Formula	Space group	Theory	Lowest ω_opt(Γ) (< 0 if imaginary) [cm⁻¹]
ZnBi2F8	C2/m	DFT (r2SCAN)	80.94